Calculated properties

Task: estimate the r2SCAN+U result for CoF6Ir (R-3).
Answer: elastic tensor component C15 0.2 GPa

Q: What does DFT (r2SCAN) give for SnGe4Se5 (C2/m)?
A: The elastic tensor component C11 is 96.3 GPa, the elastic tensor component C12 is 44.4 GPa, the elastic tensor component C13 is 26.1 GPa, the elastic tensor component C22 is 113 GPa, the elastic tensor component C23 is 15.4 GPa and the elastic tensor component C33 is 125 GPa.

Q: What does hybrid DFT (HSE06) give for Br6CuPd (C2/m)?
A: The calculated Eg (direct) is 1.50 eV.

Task: estimate the DFT (r2SCAN) result for Ni5SiTi (P4/mmm).
Answer: distance between the nearest nickel and silicon atoms 2.27 Å, nearest-neighbour spacing d(Ni–Ni) 2.52 Å and distance between the nearest titanium and nickel atoms 2.52 Å

Q: What does r2SCAN+rVV10 give for C16H16Cl2O2Sn (Cc)?
A: The calculated VBM–CBM gap is 4.27 eV.

Q: What does DFT (r2SCAN) give for Sr2Zr3O8 (C2/m)?
A: The ratio of bulk modulus to shear modulus is 2.36, the speed of sound (longitudinal) is 6.14 km/s, the transverse sound velocity is 3.20 km/s, the mean sound speed is 3.58 km/s, the Debye temp. is 428 K and the κph,min is 1.1 W/mK.

Task: estimate the DFT (r2SCAN) result for Ga4LaNiPd2 (R-3m).
Answer: N(EF) 0.47 per eV per atom

Q: What does r2SCAN+rVV10 shifted to the HSE06 gap give for Na2TlRhCl6 (R3)?
A: The real part of the refractive index at 589 nm with the electric field perpendicular to c is 2.03 and the n (E ∥ c, λ = 589 nm) is 2.05.